DFT results

According to diffusion Monte Carlo on cohesion (with LDA's fixed nodes, against r2SCAN), Sr2BeO3 in C2/c, monoclinic has a change in cohesive energy on going from DFT to diffusion QMC of -0.12 eV/atom.
According to diffusion Monte Carlo on cohesion (with LDA's fixed nodes, against r2SCAN+rVV10), (H3O)I in R3m, rhombohedral has a change in cohesive energy on going from DFT to diffusion QMC of -0.06 eV/atom.